Calculated properties

The etch step (*O)2SiF2 + Cl2(g) → (*O)SiClF2 + *OCl (Cl2 breaking the Si-O back bond; once the site has reacted with 1 HF) on OH-functionalized amorphous SiO2 at 4.1 OH/nm² (at the Si atom initially bonded to two F (1.57, 1.58 Å) and two O (1.60, 1.61 Å), 1.60 Å bond cleaved, 1.45 nm² surface cell) was studied in transition-state theory on r2SCAN+rVV10 (remark: this method missed its lab check on barriers; a higher saddle may lie on the way; a lower path may exist; a spin crossing wasn't calculated; one patch of a glass that a learned potential made; one site of one small amorphous model; the surface is metastable, as it has a lower form), where its log10 of the rate of crossing the barrier in s⁻¹ (from the gas at 1 Torr, per free site, 25 °C) equals -43.4, its log10 of the rate of crossing the barrier in s⁻¹ (from the gas at 1 Torr, per free site, 250 °C) equals -23.8, its log10 of the rate of crossing the barrier in s⁻¹ (from the gas at 1 Torr, per free site, 600 °C) equals -13.2, its log10 of the rate constant of crossing the barrier in s⁻¹ (from the adsorbed state, 25 °C) equals -40.6, its log10 of the rate constant of crossing the barrier in s⁻¹ (from the adsorbed state, 250 °C) equals -18.0 and its log10 of the rate constant of crossing the barrier in s⁻¹ (from the adsorbed state, 600 °C) equals -5.9.
a free-standing (101) film of 6 cation layers cut from tetragonal (P42/nmc) HfO2 (indexed on a 3.6 × 3.6 × 5.2 Å cell, with 2 H2O taken up on each face, doped with 1 Al for Hf and 1 interstitial H per 45 Å² cell, dopants in the middle layers) was studied in r2SCAN+rVV10 (remark: not checked against measurements; the doped film is only metastable), where its mean effective coordination number of Al equals 5.8, its mean bond length of Al equals 1.929 Å, its mean Bader charge of Al equals 2.52 e, its shortest distance from Al to H equals 2.19 Å and its mean change in the bond vectors far from the dopants equals 0.10 Å.
Cleavage on the (10-11) plane of Re (P63/mmc) (cut between atomic planes 1.75 Å apart, reconstructed in a cell of 5.24 × 5.51 Å at 105°) was studied in r2SCAN+rVV10 on r2SCAN geometries (remark: not checked against measurements; in r2SCAN the structure is unstable, or nearly so, even before it's strained), where its relaxed work of separation (both faces together, for the lowest structure found in r2SCAN) equals 7.84 J/m².
A N vacancy next to a Be atom occupying a Ga lattice site in wurtzite GaN (#186) (charge +2, atom: Be with 3 N at 1.69 to 1.70 Å, part of the defect) was studied in DFT (r2SCAN), where its Bader charge of Be (ground state) equals 1.69 e.